Task: estimate the G0W0@ωB97X-D3(BJ)//ωB97X-D3(BJ) result for gaseous RhCp(CO)(N2) (name: carbonyl(cyclopentadienyl)(dinitrogen)rhodium) (remark: not checked against measurements).
Answer: BE of occupied level 7 (levels counted from the highest, degeneracies grouped) 13.4 eV, BE of occupied level 8 (levels counted from the highest, degeneracies grouped) 13.7 eV, BE of occupied level 9 (levels counted from the highest, degeneracies grouped) 14.4 eV, BE of occupied level 10 (levels counted from the highest, degeneracies grouped) 15.3 eV, BE of occupied level 11 (levels counted from the highest, degeneracies grouped) 15.8 eV and BE of occupied level 12 (levels counted from the highest, degeneracies grouped) 16.4 eV

Q: What does r²SCAN+rVV10 give for a Si atom (bonded to 4 Mo of the surface) of reacted SiI4 (split into Si (on Mo) and 4 × I (on Mo)) on bare Mo(110) (coverage 0.89 per nm²) (remark: other products may be lower)?
A: The min. Si-Mo bond length (to surface) is 2.47 Å, the longest Si–Mo bond length to the surface is 2.98 Å and the vertical distance above the highest heavy atom of the adsorbate-free surface is 1.9 Å.

Task: estimate the ωB97M-V//r²SCAN+rVV10 with a CCSD(T) cluster correction result for the etch step (*N)2(*NH)Si(NH2) + HF(g) + H2O(g) → (*N)2SiF(NH2)···*NH2 + H2O(g) (HF adding across the Si-N back bond (to *NH), with H2O as the proton's relay) on β-Si3N4(0001) surface with 6.0 NH2 and 6.0 NH groups per nm² (1.50 nm² supercell) (remark: r2SCAN+rVV10 missed its lab check on barriers; a better way to the gas may need less; a lower path may exist).
Answer: overall barrier including desorption (largest rise from any state to a later one) 2.04 eV

Q: What does RPBE//r²SCAN+rVV10 give for the reaction AsH2C(CH3)3(g) → AsHC(CH3)3* + H* (dissociative adsorption; AsHC(CH3)3 goes to the In atom and H to the As atom) at a threefold atom at the trench's edge and the dimer atom that it bears (bare In and bare As) on bare InAs(001)-β2(2×4) (2.96 nm² supercell) (remark: r2SCAN+rVV10 missed its lab check on barriers)?
A: The E_a from the adsorbed state is 0.87 eV, the ΔE‡ measured from the infinitely separated reactants is 0.84 eV and the reverse barrier height E_b,rev is 0.71 eV.

Q: What does r²SCAN molecular dynamics give for the recoil ejection of Si(CH3) from the surface of α-cristobalite SiO2(101) with 4.9 Si-CH3 per nm² (single trajectory, 27.35 eV kick to the whole Si(CH3) group along the outward normal (3 Si-O surface bonds, Si 2.42 Å below the topmost atom), 1.63 nm² cell at 0 K, fragment taken as the kicked atoms with the ligands they carried, less any lost on the way)?
A: The kinetic energy associated with the fragment's normal velocity at 4.89 fs is 24.32 eV, the kinetic energy associated with the fragment's normal velocity at 9.84 fs is 18.74 eV, the kinetic energy associated with the fragment's normal velocity at 15.82 fs is 13.00 eV, the kinetic energy associated with the fragment's normal velocity at 23.05 fs is 9.29 eV, the kinetic energy associated with the fragment's normal velocity at 31.38 fs is 6.09 eV and the kinetic energy associated with the fragment's normal velocity at 220.41 fs is 0.25 eV.

Q: What does DD-PBE0 on r²SCAN geometries give for an Ta atom dissolved interstitially in amorphous Si3N4 (energetically preferred site of each cell, arithmetic mean over cells) (remark: not checked against measurements; a learned potential made the glass; the guest binds to a flaw of the glass in some cells; charge or spin leaves the guest in some cells)?
A: The E(0/+) - E_VBM is 2.81 eV.

Task: estimate the HSE06 result for O-site F neighboring Hf-site Zr (FO–ZrHf) in polar orthorhombic hafnium oxide (Pca2_1) (lowest-energy configuration for each charge state) (remark: not checked against measurements).
Answer: change in defect formation energy at -1.5% volumetric strain under hydrostatic deformation, charge state +1, Fermi level at the VBM 17 meV, change in defect formation energy at +1.5% volumetric strain under hydrostatic deformation, charge state +1, Fermi level at the VBM -24 meV, strain-induced shift in formation energy under -2% in-plane biaxial strain on (001), q = +1, E_F = E_VBM 52 meV, strain-induced shift in formation energy under +2% in-plane biaxial strain on (001), q = +1, E_F = E_VBM -53 meV, ΔE_f (q = +1, E_F = E_VBM) at -1% strain under uniaxial stress along [100] 26 meV and ΔE_f (q = +1, E_F = E_VBM) at +1% strain under uniaxial stress along [100] -26 meV

Task: estimate the ωB97X-D3(BJ) result for the product complex for the gas-phase protonolysis reaction Al(CH3)2Cl + HBr → Al(CH3)2Br + HCl (spin multiplicity 1).
Answer: Al-Cl internuclear distance for the bond broken in going from reactants to products 2.63 Å, Mayer bond order of the Al–Cl bond broken in the reaction 0.31, H-Br internuclear distance for the bond broken in going from reactants to products 2.68 Å, Mayer bond order of the H–Br bond broken in the reaction 0.04, Al–Br separation for the bond created by the reaction 2.31 Å and Al–Br Mayer BO (bond made in the reaction) 0.99

Task: estimate the PBE0-D3(BJ)//ωB97X-D3(BJ) result for the gas-phase reaction W(OH)3Cl3 + H2O → W(OH)4Cl2 + HCl (remark: the same calculation in ωB97M-V missed its lab check on transition metals' reaction enthalpies).
Answer: ΔH of reaction at 298 K 0.1 kJ mol⁻¹

Q: What does HSE06 give for In_Hf near the a-HfO2/a-In3GaZn2O8 interface (z = 2.1 Å into a-HfO2 (z = 0 at interface 2), bonding neighbors: 7 O) (remark: one site in one model; a metastable level; the glass itself may hold the carrier; this method missed its lab check)?
A: The Fermi level above the amorphous In3GaZn2O8 VBM at which charge states 0 and -1 have equal formation energy is 0.74 eV, the conduction band minimum of amorphous In3GaZn2O8 minus the (0/-1) charge transition level is 1.52 eV, the Fermi level above the amorphous HfO2 VBM at which charge states 0 and -1 have equal formation energy is 0.68 eV and the conduction band minimum of amorphous HfO2 minus the (0/-1) charge transition level is 4.87 eV.

Q: What does PBE0-D3(BJ)//ωB97X-D3(BJ) give for the gas-phase ion-pair formation e⁻ + WO2(NEt2)2 → WO(NEt2)2⁺ + O⁻ + e⁻ (remark: not checked against measurements)?
A: The 0 K thermochemical threshold energy is 11.79 eV.

Q: What does r²SCAN give for a Si dangling bond (backed by two C and one O) with added H near the interface of SiO2 on 3C-SiC(001) (0.8 Å into the 3C-SiC from interface 1) (remark: one site in one model; shallow levels aren't counted; a lower structure may be missing)?
A: The stable charge across the gap of 3C-SiC is 0.00 e.

Q: What does optB88-vdW//rev-vdW-DF2 give for SiHI2 on Ni/Si-terminated NiSi(111) with 0.6 iPr-dad nm⁻² preadsorbed (1.54 nm² cell, iPr-dad: 1,4-diisopropyl-1,4-diazabutadiene) (remark: the same calculation in rev-vdW-DF2 missed its lab check on clean surfaces)?
A: The ΔE_f (vs. HI(g), SiH4(g), H2(g)) is -2.91 eV.

Task: estimate the LDA result for orthorhombic antipolar Hf0.5Zr0.5O2 (space group No. 61, Pbca) containing aluminum on 6.25% of its cation sites and charge-balancing oxygen vacancies on 1.56% of its O sites (epitaxially strained to the (001) plane of the polar phase at +1% biaxial strain, in its own lowest-energy orientation, single Hf15Zr15Al2O63 SQS) (remark: not checked against measurements).
Answer: total energy difference with respect to the Pca2_1 ferroelectric film -5.1 meV per formula unit

Q: What does HSE06 on r²SCAN+rVV10 geometries give for a (001) superlattice of anatase TiO2 and SiO2 (2 and 1 cation planes in turn, stress-free, space group C2/c) (remark: not checked against measurements)?
A: The calculated band gap is 3.70 eV.

Q: What does ωB97X-D3(BJ) give for the pre-reaction complex for the gas-phase abstraction reaction Ta(CH3O)5 + O → Ta(CH3O)4(HCHO) + OH (total spin 1)?
A: The C-H internuclear distance for the bond broken in going from reactants to products is 1.10 Å, the Mayer bond order of the C–H bond broken in the reaction is 0.97, the O–H separation for the bond created by the reaction is 2.80 Å and the O–H Mayer BO (bond made in the reaction) is 0.00.